Calculated properties

(111)-oriented polar orthorhombic Hf₀.₅Zr₀.₅O₂ (space group Pca2_1) between short-circuited (0001)-oriented ruthenium electrodes, 6 cation planes thick, ordered alloy, hcp Ru strained to fit the film, abrupt single-domain model, polarization counted from cubic fluorite, with Zr in place of all the outermost cations at its top interface, polarized toward the top interface by LDA on r2SCAN+rVV10 geometries (remark: the same calculation in HSE06 missed its lab check) => electron barrier (interface that the polarization points away from) 1.51 eV, electron barrier (interface that the polarization points toward) 1.76 eV, hole barrier (interface that the polarization points away from) 2.46 eV, hole barrier (interface that the polarization points toward) 2.21 eV
gaseous TiH2Cp2 by ωB97X-D3(BJ) => dipole moment 2.23 D
rhodium aluminide (Pm-3m, #221), silicon diffusion by exchange with a vacancy, replacing aluminum, with an aluminum-site vacancy as its partner by PBEsol on r2SCAN geometries (remark: not checked against measurements; activation energies built on it missed their lab check) => migration barrier (in all three dimensions) 2.24 eV, top of the highest hop in which the guest moves (above the lowest guest-vacancy pair) 1.77 eV
WN (Pm-3m), C trapped at a vacancy of N, C next to 4 W by r2SCAN meta-GGA => Bader charge of C -1.41 e, Bader volume of C 11.0 Å³
CoSi (P213), Cl trapped at a vacancy of Co by r2SCAN meta-GGA (remark: not checked against measurements; the small cell strains the interstitial, raising its energy) => log10 of the vacancies per host atom needed to trap half of the Cl (100 °C) -50.4, log10 of the vacancies per host atom needed to trap half of the Cl (400 °C) -28.3, log10 of the vacancies per host atom needed to trap half of the Cl (800 °C) -18.1
hydroxylated α-Al2O3(0001), with 15.3 bridging OH per nm², band of the bend of OH bonded to two Al (the higher in wavenumber of 2 such; 5 modes per cell) at the reacting site before the step O-H* + Ru(EtCp)2 → O-Ru(EtCp)* + EtCpH, 1.4 nm² cell by DFT (PBEsol) (remark: not checked against measurements) => infrared intensity (per cell, field normal to the surface) 51 km/mol
a-InZnO (In:Zn = 1:5), O atom (neighbours Zn at 2.00 Å (which has 5 O), Zn at 2.01 Å (4 O), In at 2.03 Å (4 O), Zn at 2.08 Å (4 O)), undefected host, quenched structure no. 6, broadening width 1 eV, energies corrected to reproduce the experimental peak in ZnO by LAK with a full core hole on r2SCAN geometries (remark: such values missed their lab check; a learned potential made the glass) => onset of the O K-edge absorption (where the cross-section reaches 0.25 Mb) 531.32 eV, centroid of the O K-edge absorption (over 528 to 548 eV) 538.72 eV, peak energy of the O K-edge absorption (1st of 4 peaks) 534.0 eV, peak energy of the O K-edge absorption (2nd of 4 peaks) 538.5 eV, peak energy of the O K-edge absorption (3rd of 4 peaks) 542.3 eV, peak energy of the O K-edge absorption (4th of 4 peaks) 545.0 eV
gaseous RuMeF3, name: trifluoro(methyl)ruthenium by binary-encounter-Bethe (BEB) theory on G0W0 levels//ωB97X-D3(BJ) (remark: not checked against measurements; a ground state's spin is unsure) => peak total electron-impact ionization cross section 11.8 Å², electron energy at the peak of the ionization cross section 98 eV